Computed values

Task: estimate the r²SCAN+rVV10 result for Ba₂CaWO₆(112) with a ScAlN₂(010) [wurtzite (10-10)] overlayer.
Answer: work of separation W_sep 1.89 J m-2, minimum interfacial distance 1.99 angstrom and interface dipole barrier -0.0552 eV